| compound | space group | system | theory | arithmetic mean of the Voigt and Reuss shear moduli [GPa] | isotropic Young's modulus in the Voigt–Reuss–Hill (VRH) scheme [GPa] | max. Γ phonon freq. (computed cell) [cm-1] | ν (Hill average) | vL (polycrystal) [km s⁻¹] | transverse sound velocity vt of the polycrystalline aggregate [km s⁻¹] |
|---|---|---|---|---|---|---|---|---|---|
| CaMgZn2O2S2 | P3m1 | (1,1) superlattice | SevenNet-0 (machine-learned potential) | 34.03 | 89.40 | 555.4 | 0.313 | 5.841 | 3.045 |